Computed values

RPBE predicts that adsorbed Cl2 on bare Al(111) (coverage 0.91 per nm², reacted: split into 2 × Cl (on Al), 1 Cl-Cl bond opened) has a shortest Cl-Al bond length between adsorbate and surface of 2.20 Å.

r²SCAN+rVV10 gives adsorbed SiH3Cl on a bare α-Al2O3 (0001) surface (non-dissociative adsorption, θ = 0.73 nm⁻²) (remark: partly dissociated, with a bond stretched by over 18%; at best metastable, as a reacted form is lower in r2SCAN+rVV10; a bond of the surface opens) a shortest Cl-Al bond length between adsorbate and surface of 2.20 Å, a shortest H-Al bond length between adsorbate and surface of 1.70 Å, a shortest Si-O bond length between adsorbate and surface of 1.69 Å, a largest change in d(Si–Cl) from the free to the adsorbed molecule of 0.481 Å and a largest change in d(Si–H) from the free to the adsorbed molecule of 0.201 Å.

rev-vdW-DF2 gives atomic Cl on the mixed Al/Rh-terminated RhAl(110) surface a minimum adsorbate–surface Cl–Al distance of 2.34 Å and a minimum adsorbate–surface Cl–Rh distance of 2.63 Å.

rev-vdW-DF2 predicts that Ni(tmeda)Cl2 adsorbed on Al/Ni-terminated NiAl(110) precovered with 6.1 Cl per nm² (1.64 nm² cell, tmeda: tetramethylethylenediamine) (remark: the search may have missed a lower arrangement of the layer) has a minimum adsorbate–surface Cl–Al distance of 2.33 Å, a r_max(Ni–N), adsorbate-internal bonds of 2.04 Å, a r_max(C–N), adsorbate-internal bonds of 1.49 Å, a length of the C–C bond in the adsorbed state of 1.51 Å and a r_max(Ni–Cl), adsorbate-internal bonds of 2.28 Å.